Simulation summary

DFT-r2SCAN run on PtIr2Co3Ti2 (#12) finished: B_0 = 268 GPa